Calculated properties

We ran r2SCAN+rVV10 on ordered Cs<sub>0.4</sub>Na<sub>0.6</sub>Br (C2/m) and found that its E_above_hull is 38 meV/atom, its cohesive energy is 3.10 eV atom⁻¹ and its calculated density is 3.58 g/cm^3.
We ran DFT (r2SCAN) on TmNiBi (F-43m) (remark: 4f levels left out) and found that its E_above_hull is 0.0 meV/atom, its calculated density is 11.22 g/cm^3 and its ΔE<sub>f</sub> with SOC is -0.725 eV atom⁻¹.